DFT results

- HfPuO₃ (space group No. 62): HSE06 hybrid DFT calculated band gap 1.28 eV
- V4InAl (space group P4/mmm): r²SCAN + spin-orbit coupling magnetic anisotropy constant 0.18 MJ/m³, magnetic anisotropy energy 0.026 meV per magnetic atom
- Ca3Sn (space group P63/m): r2SCAN meta-GGA absorption of a small sphere in water (400 to 700 nm) 17 μm²/μm³, absorption of a small sphere in water (700 to 1350 nm) 4.9 μm²/μm³
- Ag₃TeS (space group No. 148): r2SCAN meta-GGA states at the Fermi level per eV per atom of its element (Ag 4d) 0.16, states at the Fermi level per eV per atom of its element (Te 5s) 0.015, states at the Fermi level per eV per atom of its element (Te 5p) 1.18, states at the Fermi level per eV per atom of its element (S 3p) 0.80
- LaPtCu (space group P63/mmc): r2SCAN meta-GGA absorption of a small sphere in water (400 to 700 nm) 15 μm²/μm³, absorption of a small sphere in water (700 to 1350 nm) 7.6 μm²/μm³
- CuHPO₃·2H₂O (space group No. 19): r2SCAN meta-GGA mean spins with what they induce (Cu) 1 μB
- CsBaPuCl6 (space group P-31c): r²SCAN+U energy above hull 52 meV/atom, density 3.27 g/cm³
- SrBa₂Sb₂ (space group No. 127): r²SCAN+rVV10 sunlight absorbed by an opaque piece 67 %, daylight through a 10 nm film 42 %, width of hyperbolic range 0.00 eV, mean interband ε2 from 800 to 2500 nm 5.2
- Bi(NO3)3 (space group P21/c): r²SCAN+rVV10 field gradient Vzz (Bi) 11.0 ×10²¹ V/m², field gradient's asymmetry (Bi) 0.90, quadrupole coupling size (Bi) 112 MHz, highest NQR line (Bi) 17.4 MHz
- K2ReF8 (space group Pnma): r2SCAN meta-GGA bulk modulus 27 GPa
- Y₆SiSe₂S₃ (space group No. 12): HSE06 hybrid DFT calculated band gap 0.00 eV
- Sb₂Se₃ (space group No. 14): r²SCAN+rVV10 shifted to the HSE06 gap refractive index at long wavelengths 3.33, electronic permittivity 11.1, refractive index at 589 nm 4.14, birefringence at long wavelengths 0.384, birefringence at 589 nm 0.609, onset of direct absorption at 1 per μm 1.80 eV [expt.: Sb2Se3 (Pnma): refractive index = 4.05 (at 1550 nm, crystalline state, ellipsometry), electronic permittivity = 13.7 (along a, 300 K, infrared reflectance)]